* ordered Cd0.25Hg0.25Zn0.5Se in Pm: DFT-LDA formation energy from the elements -0.49 eV/atom
* AuGaS2 in R-3m: HSE06 hybrid DFT mean atomic volume 20.3 Å³ per atom
* Ba4SrAu in P21/m, Pd substituting for Au, 1 in 4: r²SCAN+D3(BJ)-ATM computed energy separation between the highest filled and lowest empty states 0.000 eV
* Ti4InGeN2 in P-6m2, C replacing N (C_{N}), 1 out of 8: r²SCAN+rVV10 substitution energy E_sub 1.50 eV
* ordered In0.5Ga0.5Se in P-6m2, Br replacing Se (Br_{Se}) (site 2 of 4), 1 out of 24: r²SCAN+D3(BJ) (remark: doubtful) substitution energy E_sub 1.08 eV
* Zr2TiNi in P4mm, (110) surface, 8.7 Å film: vdW-DF3-opt2 (remark: doubtful: it includes the strain energy of another functional's geometry) γ_surf 1.83 J m⁻²
* Sn5Ge2Si5 in P3m1, P replacing Si (P_{Si}) (site 5 of 5), 1 out of 15: r²SCAN+SOC DOS near EF (about ±0.4 eV) 0.118 states/eV per atom
* La2Fe2P2N in C2/m: GGA-PBEsol K0 132 GPa
* Zr4NiAg in P4/mcc: PET-OMat-S (machine-learned potential) lowest Γ-point phonon frequency excluding acoustic modes (imaginary reported as negative) 68.18 1/cm
* Sc3Ru2NiSn3 in P-62m: PET-OMat-S (machine-learned potential) arithmetic mean of the Voigt and Reuss shear moduli 45.20 GPa, Young's modulus (Voigt–Reuss–Hill average) 119.9 GPa, C11 175.9 GPa, C12 99.21 GPa, C13 90.42 GPa, C33 135.9 GPa
* Y2Se2Te in Immm, I replacing Te (I_{Te}), 1 out of 7: r2SCAN meta-GGA lattice parameter a 4.248 Å, lattice parameter b 5.665 Å, lattice constant c 13.25 Å, mean dopant-site bond length (CN = 4) 3.218 Å, volume change per atom -1.088 %
* Ir7NiGe4 in C2/m: DFT-LDA (remark: doubtful: it includes the strain energy of another functional's geometry) formation energy from the elements -0.07 eV/atom
* scheelite-type CaMoO4, Lu replacing Ca (Lu_{Ca}), 1 out of 8: r2SCAN meta-GGA total spin moment per cell 1 μ_B, largest local magnetic moment (spin contribution) 0.228 μ_B
* AgBO2 in C2/c: HSE06 hybrid DFT formation energy from the elements -1.61 eV/atom
* K4AuCuAs2 in C2/m, Ba substituting for K, 1 in 16: r2SCAN meta-GGA computed widest band gap in the vicinity of the Fermi level 1.245 eV, computed energy separation between the highest filled and lowest empty states 0.000 eV
* PbTiAlSnO6 in Pm: GGA-PBEsol DOS near EF (about ±0.4 eV) 0.210 states/eV per atom, maximum zone-centre phonon frequency ω_max of the modelled cell 784.2 1/cm
* wurtz-stannite Cu2ZnSiS4, In replacing Zn (In_{Zn}), 1 out of 4: r²SCAN+D3(BJ) total spin moment per cell 1 μ_B, largest local magnetic moment (spin contribution) 0.246 μ_B
* AlB2 in P6/mmm, Sn substituting for Al, 1 in 8: OFR2 DOS near EF (about ±0.4 eV) 0.149 states/eV per atom
* PtAgCu5Al in R3m, (11-20) face, 8.3-Å-thick slab: PET-OMat-S (machine-learned potential) γ_surf 1.27 J m⁻²
* VHf2NbC4 in C2/m, (010) face, 4.7-Å-thick slab: GAM computed bandgap 0.00 eV
* IrNiSe4 in C2/m, Te replacing Se (Te_{Se}) (next to 2 Ir and 1 Ni), 1 out of 24: r²SCAN+D3(BJ) lattice parameter a 11.87 Å, lattice parameter b 3.638 Å, lattice constant c 6.287 Å, mean dopant-site bond length (CN = 3) 2.570 Å, volume change per atom 1.260 %
* Y6AsN2S2 in C2/m, Sc replacing Y (Sc_{Y}) (site 1 of 2), 1 out of 24: r2SCAN meta-GGA DOS near EF (about ±0.4 eV) 0.368 states/eV per atom
* Ga5AlAsSb5 in Pm: B3LYP+SOC computed widest band gap in the vicinity of the Fermi level 0.675 eV, computed energy separation between the highest filled and lowest empty states 0.675 eV
* Ba2PbPdO4 in I4/mmm: MACE-MPA-0 (machine-learned potential) formation energy from the elements -1.75 eV/atom